## amorphous-phase InGaZnO4, In atom (with a share of the trapped electrons; neighbours O at 2.20, 2.25, 2.41 and 2.44 Å; nearest metal Zn at 2.67 Å; 2.06 Å from the defect) at an O vacancy holding one H (charge -1; as H on metal; the missing O was bonded to 2 In, 1 Ga and 1 Zn; nearest metals In at 2.1 Å, Ga at 2.1 Å, Zn at 2.2 Å, In at 2.3 Å and Zn at 3.3 Å)
r2SCAN ΔSCF results
remark: not checked against measurements; a learned potential made the glass; it may ionize in a larger cell; metals trap two of the electrons, and in HSE06 such forms are almost never as stable as charge +1; without the cell's charged background, about 0.2 eV higher per unit of positive charge
core-level In 3d binding-energy shift (relative to its element's mean in the defect-free film): -0.59 eV